{"formula": "cuprite (Cu2O)", "case": "pair made of sodium on the copper site and zinc on the copper site, net charge -1 e", "xc": "r2SCAN", "mean Bader charge per atom for 2 Cu atoms lying 3.2 Å from the defect center [e]": 0.51, "mean Bader charge per atom for 2 Cu atoms lying 3.5 Å from the defect center [e]": 0.52, "Cu Bader charge (one atom, 3.9 Å from the defect center) [e]": 0.51, "O Bader charge (one atom, 4.3 Å from the defect center) [e]": -1.09, "O Bader charge (one atom, 4.4 Å from the defect center) [e]": -1.09}
{"formula": "uncovered (111) face of copper", "case": "surface Cu atom (bonded to 9 Cu, and to Ti of the adsorbate; level with the adsorbate-free surface's top heavy atom; Cu-Cu 2.48 to 2.56 Å, Cu-adsorbate Ti 3.09 Å; one of 2 alike) beside the adsorbed product of the step Ti(NMe2)3* → Ti(NMe2)2* + NMe2* (earlier: Ti(NMe2)4 dissociates at its bond to NMe2), surface coverage 1.14 nm⁻²", "xc": "r²SCAN on r²SCAN+rVV10 geometries", "remark": "the product may have lower forms", "Bader charge on Cu in the ground state [e]": -0.02, "Bader atomic charge q(Cu) in the core-hole final state, hole charge counted [e]": 0.47, "difference between the highest and lowest initial-state Cu 2p3/2 shifts of like atoms [eV]": 0.11}